Task: estimate the PBEsol ΔSCF on r²SCAN+rVV10 geometries result for a surface Si atom (bonded to 3 C, and to Cl of the adsorbate; 0.1 Å below the adsorbate-free surface's top heavy atom; Si-C 1.78 to 1.87 Å, Si-adsorbate Cl 2.21 Å) beside intact adsorbed HfCl4 on bare (11-20) face of 4H-SiC (adsorption density 0.93 nm⁻²) (remark: its lab check passed, but had no case like this).
Answer: Si 2p3/2 BE (vs. E$_{vac}$ of the adsorbate-free surface, one-point calibration to experiment) 106.23 eV and Si 2p3/2 chemical shift referenced to the substrate's own Si 2p3/2 line 0.66 eV

Q: What does r2SCAN meta-GGA give for Co migration by the vacancy mechanism in RhAl (Pm-3m) (on Al's site, paired with a vacancy of Al) (remark: not checked against measurements; activation energies built on it missed their lab check)?
A: The migration energy for three-dimensional diffusion is 2.49 eV and the energy of the highest solute–vacancy exchange transition state above the lowest-energy solute–vacancy pair is 2.49 eV.

Task: estimate the r²SCAN+rVV10 result for a neutral Al atom on Si's site in clean Si(001)-2×1, with its top layer of Ge (2.36 nm² cell).
Answer: ⟨d(Al–host)⟩ for Al in atomic layer 2 2.49 Å, mean Al–host bond length in the third atomic layer (between the dimer rows) 2.45 Å, average Al–host bond length, third atomic layer, beneath a dimer row 2.67 Å, mean bond length of Al to its host neighbors in the fourth layer, inter-row site 2.45 Å, mean bond length of Al to its host neighbors in the fourth layer below a dimer row 2.46 Å and d$_{avg}$ of the Al–host bonds with Al in atomic layer 6 2.42 Å

Q: What does ωB97X-D3(BJ) give for gaseous Ti(CH2tBu)Cl3⁻ (doublet, anion of: trichloro(neopentyl)titanium)?
A: The largest ∠Cl–Ti–Cl is 115 degrees.

Task: estimate the PBEsol ΔSCF on r²SCAN+rVV10 geometries result for a surface Hf atom (bonded to 6 O, and to Cl of the adsorbate; 1.8 Å below the adsorbate-free surface's top heavy atom; one of 2 alike) beside intact adsorbed GaCl3 on hydroxylated monoclinic HfO2(-111), with 2.3 terminal OH and 2.3 bridging OH per nm² (coverage 0.76 per nm²) (remark: its lab check passed, but had no case like this; less sure for a transition metal in a compound).
Answer: Hf 4f7/2 chemical shift referenced to the substrate's own Hf 4f7/2 line 0.07 eV

Q: What does r²SCAN ΔSCF on r²SCAN+rVV10 geometries give for a C atom (in C9H17N2Zr; bonded to 3 H and N; one of 4 alike) of the adsorbed product of the step O-H* + ZrCp(NMe2)3 → O-Zr(C5H5)(NMe2)2* + HNMe2 on hydroxylated β-Ga2O3(010), with 5.8 terminal OH and 5.8 bridging OH per nm² (coverage 0.73 per nm²) (remark: its lab check passed, but had no case like this; the product may have lower forms)?
A: The C 1s BE (vs. E$_{vac}$ of the adsorbate-free surface, one-point calibration to experiment) is 290.35 eV.

Q: What does r2SCAN meta-GGA give for the P–vacancy complex (P$_{\mathrm{Si}}$–V$_{\mathrm{Hf}}$) in hafnon (hafnium silicate) (global-minimum configuration found for each charge state) (remark: not checked against measurements)?
A: The minimum principal component of the elastic dipole tensor, charge state -3, Fermi level at the valence band maximum (positive for expansion) is 8.9 eV, the intermediate principal value of the elastic dipole tensor (positive = expansive) for charge state -3, Fermi level at the VBM is 13.2 eV and the elastic dipole tensor, max. principal value (q = -3, E$_F$ at VBM, > 0 for expansion) is 13.3 eV.

Q: What does transition-state theory on rev-vdW-DF2//r²SCAN+rVV10 give for the ligand transfer F* + BBr3 → Br* + BFBr2, which hands Br to a top Zr atom (originally bonded to 6 F) on ZrF$_4$(-111) in the β phase (cell area 1.80 nm²) (remark: r2SCAN+rVV10 missed its lab check on barriers)?
A: The log10 of the rate per empty site in s⁻¹ for gas-phase reactant at 1 Torr crossing the barrier at 150 °C is -1.0, the log10 of the rate per empty site in s⁻¹ for gas-phase reactant at 1 Torr crossing the barrier at 250 °C is -0.7, the log10 of the rate per empty site in s⁻¹ for gas-phase reactant at 1 Torr crossing the barrier at 350 °C is -0.4, the log10 k$_{ads}$→TS (s⁻¹) at 150 °C, adsorbed state as reactant is 6.5, the log10 k$_{ads}$→TS (s⁻¹) at 250 °C, adsorbed state as reactant is 7.6 and the log10 k$_{ads}$→TS (s⁻¹) at 350 °C, adsorbed state as reactant is 8.3.

Task: estimate the DD-RSH-CAM result for substitutional Na on the Mg site in magnesium oxide (MgO) (remark: the carriers may be the host's own; a charge may not be stable; the host's gap may be too wide; this method missed its lab check).
Answer: transition level ε(+1/0) measured from the VBM 1.32 eV and transition level ε(+1/0) measured down from the CBM 7.20 eV

Task: estimate the GGA-PBEsol result for the band of the rock of CH3 bonded to Si (mixed with the antisymmetric Si-C stretch of CH3 bonded to Si; motion of the slab's own bonds; the 3rd highest in wavenumber of 3 such; 2 modes per cell) at the reacting site before the step O-SiMe3* + ZrCp(NMe2)3 → O-Zr(C5H5)(NMe2)2* + SiMe3(NMe2) (earlier: SiMe3(NMe2) binds at O-H and loses NMe2 as HNMe2) on (101)-oriented alpha-cristobalite SiO$_2$ with 4.9 Q3 Si-OH surface sites per nm² (simulation cell of 1.6 nm²) (remark: not checked against measurements; less sure, as it couples to atoms that were held; rough, from few k-points).
Answer: absolute IR intensity A per cell (E ∥ surface, both directions summed) 6.3 km/mol

Q: What does r2SCAN meta-GGA give for the Ge–H complex (Ge$_{\mathrm{Si}}$–H$_{\mathrm{i}}$) in beta-silicon nitride (No. 176) (net spin moment: 1 μB for charge 0, 0 μB for charge -1) (remark: it has rearranged away from the named sites; one charge is never the lowest (negative U); this method missed its lab check)?
A: The transition level ε(0/-1) measured from the VBM is 1.72 eV and the transition level ε(0/-1) measured down from the CBM is 3.27 eV.

Task: estimate the PBEsol on r²SCAN geometries result for substitutional Rh on the Ti site in titanium diboride (TiB$_2$) (No. 191) (remark: not checked against measurements; may not be converged with the cell's size).
Answer: solution energy of Rh relative to bulk Rh and bulk Ti 4.54 eV

Task: estimate the RPBE//rev-vdW-DF2 result for RhH(CO)$_4$* dissociation into RhH(CO)$_3$* and CO* on O-precovered Rh(111) (7.9 O/nm²) (A = 1.01 nm²) (remark: a ligand is bound by another atom than usual; the layer rearranges into a higher form than its reference, and a lower one may exist; an adsorbed state may be short-lived; it may split as it lands; the search may have missed a lower arrangement of the layer; no saddle, and the path may rise further; the reactant is unbound in this method, so this means little).
Answer: energy of the highest point on the proposed path relative to the adsorbed reactant 0.13 eV

Task: estimate the r²SCAN+rVV10 result for SiH3(NMe2) adsorbed on fluorinated hexagonal La2O3(0001), with 15.0 F per nm² (molecular adsorption, coverage 0.83 nm⁻²) (remark: one of several forms of this termination; the surface is metastable, as it has a lower form).
Answer: energy cost of deforming the surface to its adsorbed geometry 0.10 eV, adsorbate deformation energy 0.11 eV, adsorbate-surface interaction energy relative to the deformed fragments -1.22 eV and non-local van der Waals contribution to the adsorption energy -0.33 eV

Task: estimate the optB88-vdW//rev-vdW-DF2 result for RuF5 adsorbed on O-precovered Ru(0001) with 9.8 O atoms per nm² (lateral cell area: 1.02 nm²) (remark: the same calculation in rev-vdW-DF2 missed its lab check on clean surfaces; it binds differently on the clean surface).
Answer: change in adsorption energy relative to the clean surface (positive = weaker binding) 2.22 eV

Q: What does r2SCAN meta-GGA give for an O atom (bonded to 2 Ga and 1 Zn; 3.74 Å from the defect) at an O vacancy (charge +2; the missing O was bonded to 2 Ga and 1 Zn; nearest metals Zn at 2.2 Å, In at 2.5 Å, Ga at 2.7 Å, Ga at 3.0 Å and Zn at 3.2 Å) in amorphous indium gallium zinc oxide with an atomic ratio of In:Ga:Zn = 2:3:1 (remark: not checked against measurements; a learned potential made the glass; without the cell's charged background, about 0.2 eV higher per unit of positive charge; with the core hole its sign may differ)?
A: The initial-state ΔBE(O 1s) vs. the O mean in the defect-free film is 0.10 eV and the change in the atom's initial-state O 1s binding energy on introducing the defect is -0.01 eV.